clean, 2×1-reconstructed (001) face of silicon, band of the P-H stretch of PH2 bonded to Si (2 modes per cell) at the reacting site after the step PH3(g) → PH2* + H* (at the two atoms of one dimer (bare Si and bare Ge)), slab model with a cell area of 2.4 nm²
functional: rev-vdW-DF2
remark: the product may have lower forms
intensity-weighted mean harmonic frequency: 2257 cm⁻¹

4H-SiC, O at an interstitial site paired with a Si-on-C antisite defect, 4H polytype, charge +2, C1 symmetry, local vibrational mode: the 3rd highest of 5, in a phonon gap
functional: r2SCAN meta-GGA
remark: its lab check passed, but had no case like this
wave number within the harmonic approximation: 704 cm⁻¹
harmonic vibrational frequency with ¹⁸O substituted for ¹⁶O at the defect O atom: 703 cm⁻¹
wavenumber ν̃ in the harmonic approximation (Si-30 replacing Si-28 on the defect's Si site): 700 cm⁻¹

α-cristobalite SiO2(101) with 4.9 single silanols per nm², band of the symmetric N-H stretch of NH2 bonded to Hf (one mode per cell) at the reacting site after the step O-HfCl3* + NH3 → O-HfCl2(NH2)* + HCl (earlier: HfCl4 binds at O-H and loses Cl as HCl), 1.6 nm² cell
functional: DFT (PBEsol)
remark: such values missed their lab check in r2SCAN+rVV10; the product may have lower forms
wave number (harmonic): 3390 cm⁻¹

β-Si3N4(0001) covered with NH2 (6.0 nm⁻²) and NH (6.0 nm⁻²), band of the C-H stretch of CH3 bonded to N (the higher in wavenumber of 2 such; 2 modes per cell) at the reacting site after the step N-H* + SiMe2(NMe2)2 → N-SiMe2(NMe2)* + HNMe2, slab model with a cell area of 1.5 nm²
functional: r2SCAN+rVV10
remark: such values missed their lab check in r2SCAN+rVV10; the product may have lower forms
intensity-weighted mean harmonic frequency: 2985 cm⁻¹
anharmonic wavenumber estimated from a Morse potential: 2854 cm⁻¹
harmonic wavenumber ν̃ of the deuterated analogue (D instead of H): 2204 cm⁻¹

GaN, H at an interstitial site paired with Mn replacing Ga, charge +1, Cs symmetry, local vibrational mode: the 2nd highest of 4, a bend or wag of H across its bond to N
functional: RPBE at r2SCAN's lattice
remark: may lie within the host's longitudinal optical band
wave number within the harmonic approximation: 768 cm⁻¹

hydroxylated m-HfO2(-111) surface (OH coverage: 2.3 nm⁻² terminal, 2.3 nm⁻² bridging), band of the antisymmetric C-F stretch of CF bonded to C and two F (mixed with the skeletal bend at C bonded to C and three F; the higher in wavenumber of 2 such; one mode per cell) at the reacting site after the step OH* + CF3COOH → O2CCF3* + H2O, slab model with a cell area of 1.3 nm²
functional: r2SCAN+rVV10
remark: such values missed their lab check in r2SCAN+rVV10; the product may have lower forms
wave number (harmonic): 1218 cm⁻¹
harmonic wavenumber ν̃ of the deuterated analogue (D instead of H): 1218 cm⁻¹

gaseous RhF2Cl⁻, doublet, anion of: chlorodifluororhodium
functional: ωB97X-D3(BJ)
remark: a ground state's spin is unsure
harmonic wavenumber of normal mode 1 of 6 in order of increasing frequency: 123 cm⁻¹
harmonic wavenumber of normal mode 2 of 6 in order of increasing frequency: 134 cm⁻¹
harmonic wavenumber of normal mode 3 of 6 in order of increasing frequency: 218 cm⁻¹
harmonic wavenumber of normal mode 4 of 6 in order of increasing frequency: 357 cm⁻¹
harmonic wavenumber of normal mode 5 of 6 in order of increasing frequency: 535 cm⁻¹
harmonic wavenumber of normal mode 6 of 6 in order of increasing frequency: 562 cm⁻¹

OH-terminated α-Al2O3(0001) with 15.3 bridging OH nm⁻², band of the antisymmetric Mo-F stretch of F bonded to Mo (mixed with the bend of OH bonded to two Al; 2 modes per cell) at the reacting site before the step O-H* + O-MoF5* → (O)2MoF4* + HF (earlier: MoF6 binds at O-H and loses F as HF), slab model with a cell area of 1.4 nm²
functional: rev-vdW-DF2
remark: such values missed their lab check in r2SCAN+rVV10; less sure, as it couples to atoms that were held
intensity-weighted mean harmonic frequency: 598 cm⁻¹

zinc blende Si0.5Ge0.5, H at an interstitial site paired with the Si vacancy, an ordered alloy, charge +1, C3v symmetry, local vibrational mode: the 2nd highest of 2, a bend or wag of H across its bond to Ge, 2-fold degenerate
functional: PBEsol at r2SCAN's lattice
remark: the cell may be too small
harmonic wavenumber for a supercell of 64 lattice sites with single-k-point sampling: 508 cm⁻¹

AlN, H at an interstitial site paired with B replacing Al, charge +1, Cs symmetry, local vibrational mode: the 2nd highest of 3
functional: r2SCAN meta-GGA
wave number within the harmonic approximation: 969 cm⁻¹
harmonic vibrational frequency of the deuterated defect (H → D): 961 cm⁻¹
mode wavenumber in the harmonic approximation (defect B as B-10 rather than B-11): 995 cm⁻¹

bixbyite In2O3 in Ia-3, No. 206, Si replacing In paired with N replacing O, charge 0, C1 symmetry, local vibrational mode: the 2nd highest of 7 found about its light atoms, mainly a stretch of O-Si
functional: r2SCAN meta-GGA
remark: its lab check passed, but had no case like this; the structure may be metastable in r2SCAN
wave number within the harmonic approximation: 738 cm⁻¹
wavenumber ν̃ in the harmonic approximation (Si-30 replacing Si-28 on the defect's Si site): 732 cm⁻¹